Computed values

Within LAK on r²SCAN geometries, an O atom (bonded to 2 In and 1 Ga; 2.98 Å from the defect) at an O vacancy holding two H (charge 0; as two H on metals; the missing O was bonded to 2 In and 1 Ga; nearest metals Ga at 1.8 Å, In at 2.3 Å, Zn at 2.8 Å, In at 2.9 Å and Zn at 3.5 Å) in a-InGaZnO4 (cooling rate 270 K/ps) (remark: such values missed their lab check; a learned potential made the glass; includes a lasting rearrangement of the glass) is found to have a quadrupole coupling C_Q of ¹⁷O of 5.00 MHz.